Computed values

When PbSnLa$_{6}$O$_{4}$ [Cmmm, no. 65] is calculated with HSE06 (remark: doubtful: the cell and its end members may not have kept one structure), the mixing energy relative to La$_{3}$SnO$_{2}$ and La$_{3}$PbO$_{2}$ in the I4/mmm structure is 0.039 meV atom⁻¹.